When the tetragonal polymorph of Hf₀.₅Zr₀.₅O₂ (P42/nmc) with 6.25% of its cation sites taken by Sc and 6.25% by P (stress-free, Hf₁₄Zr₁₄Sc₂P₂O₆₄ SQS supercell, one configuration) is calculated with r2SCAN+rVV10 (remark: the tetragonal cell is distorted, and is tetragonal only on average), the mean Bader net atomic charge on scandium is 2.14 e, the mean Bader net atomic charge on hafnium is 2.73 e, the mean Bader net atomic charge on zirconium is 2.70 e, the mean Bader net atomic charge on phosphorus is 3.87 e and the mean Bader net atomic charge on oxygen is -1.38 e.